Computed values

Calculations on gamma2-Al8Mn5 in R3m with PBEsol+DMFT at 600 K with a fixed double counting yield a DMFT magnetic-ion character of the band-edge states (lesser of the two edge values, 0 if there is no gap or a broad band defines it) of 0.00 %.